Compound & Symmetry & Case & Method & Result \\
\hline
GaLu$_3$O$_6$ & R3, No. 146 & - & MACE-MPA-0 (machine-learned potential) & lowest zone-center optical phonon frequency (negative if imaginary) 112.3 cm-1 \\
Fe$_2$Ru$_3$Ni$_3$ & Pmmm, No. 47 & uniaxial strain ε = +1.2% along [010] & r²SCAN & density of states N(E) averaged over approximately E$_F$ ± 0.2 eV 0.793 states/eV per atom; spin polarisation in the vicinity of the Fermi level -3.39 %; largest local magnetic moment (spin contribution) 2.895 Bohr magnetons \\